Simulation summary

Q: What does PBEsol+DMFT give for AlMn₂B₂ MAB phase (+2% uniaxial strain along [001])?
A: The largest long-lived d-shell local moment in the paramagnetic state is 0.537 μ_B, the instantaneous d-shell moment (maximum over sites) is 1.895 μ_B and the mass enhancement factor is 1.680.